crystal	space group	theory	result
Zr3MnIr2	P4/mmm, No. 123	r²SCAN + spin-orbit coupling	orbital moments (spins along c, Mn) 0.011 μB; orbital moments (spins along c, Ir) 0.010 μB; orbital moments (spins along [110], Mn) 0.006 μB; orbital moments (spins along [110], Ir) 0.021 μB
VFe2Ni6	C2/m, No. 12	r²SCAN + spin-orbit coupling	orbital moments (spins along b, Fe) 0.051 μB; orbital moments (spins along [1 0 0.32], V) -0.014 μB; orbital moments (spins along [1 0 0.32], Fe) 0.052 μB
Co3Ir	P63/mmc, No. 194	r²SCAN + spin-orbit coupling	orbital moments (spins along c, Ir) 0.122 μB; orbital moments (spins along a, Co) 0.109 μB; orbital moments (spins along a, Ir) 0.115 μB
MoMn4Al	F-43m, No. 216	r²SCAN + spin-orbit coupling	orbital moments (spins along a, Mn) 0.012 μB; orbital moments (spins along b, Mn) 0.013 μB
Y2Fe2Co15	R-3m	r²SCAN + spin-orbit coupling	orbital moments (spins along c, Y) -0.023 μB; orbital moments (spins along c, Fe) 0.064 μB; orbital moments (spins along a, Fe) 0.061 μB
Y3Co2Al5	P4/mbm	r²SCAN + spin-orbit coupling	orbital moments (spins along c, Co) 0.045 μB; orbital moments (spins along a, Co) 0.039 μB
LaMn2Al2C	P4/mmm, No. 123	r²SCAN + spin-orbit coupling	orbital moments (spins along c, Mn) 0.004 μB; orbital moments (spins along c, Al) -0.005 μB; orbital moments (spins along a, Mn) 0.011 μB; orbital moments (spins along a, Al) -0.001 μB
MnPd5P	P4/mmm	r²SCAN + spin-orbit coupling	orbital moments (spins along c, Mn) 0.014 μB; orbital moments (spins along a, Mn) 0.014 μB
MnCo5	P-62m	r²SCAN + spin-orbit coupling	orbital moments (spins along c, Mn) 0.019 μB; orbital moments (spins along a, Mn) 0.019 μB
ordered Zr0.75Ti0.25Fe2	R3m, No. 160	r²SCAN + spin-orbit coupling	orbital moments (spins along c, Ti) -0.023 μB; orbital moments (spins along a, Ti) -0.022 μB
GdGaF6	R-3, No. 148	r²SCAN + spin-orbit coupling	orbital moments (spins along c, Gd) 0.015 μB; orbital moments (spins along a, Gd) 0.016 μB
VCoAl	Cmcm	r²SCAN + spin-orbit coupling	orbital moments (spins along a, Co) 0.026 μB; orbital moments (spins along c, Co) 0.028 μB